transition-state theory on ωB97M-V//r2SCAN+rVV10 run on F-covered bixbyite In2O3(111) with 3.4 F atoms per nm², ligand transfer F* + HCl → Cl* + HF, which hands Cl to a top In atom (originally bonded to 3 O and 3 F), 1.78 nm² cell (remark: r2SCAN+rVV10 missed its lab check on barriers; a barrierless path may exist) finished: log10 of the rate of crossing the barrier in s⁻¹ (from the gas at 1 Torr, per free site, 150 °C) = -0.3, log10 of the rate of crossing the barrier in s⁻¹ (from the gas at 1 Torr, per free site, 250 °C) = 0.2, log10 of the rate of crossing the barrier in s⁻¹ (from the gas at 1 Torr, per free site, 350 °C) = 0.6, log10 of the rate constant of crossing the barrier in s⁻¹ (from the adsorbed state, 150 °C) = 6.8, log10 of the rate constant of crossing the barrier in s⁻¹ (from the adsorbed state, 250 °C) = 7.7